First-principles data

formula, space group, method, ΔE_f [eV/atom]
GdHfN2, "R-3m, #166", GGA-PBE, -1.7
SiB2O5, "C2, #5", r²SCAN, -2.7
RbMnP, "P4/nmm, #129", r²SCAN, -0.7
CaNp2O6, "C2/c, #15", r²SCAN, -3.4
Ba2Mn2Sb2O, "P63/mmc, #194", r2SCAN+rVV10, -1.4
TlSnSbSe3, "C2/m, #12", r2SCAN+rVV10, -0.4
tantalum oxytrifluoride (TaOF3), "I4/m, #87", r2SCAN+rVV10, -3.4
HfWF3, "Pmmm, #47", r²SCAN, -1.7
LiLuOF2, "P21/c, #14", GGA-PBEsol, -3.5
LiTaOF4, "C2/c, #15", r2SCAN+rVV10, -3.4
orthorhombic lanthanum yttrium oxide, "Pnma, #62", r²SCAN, -3.8
Fe2GaF3, "C2, #5", r2SCAN+U, -1.3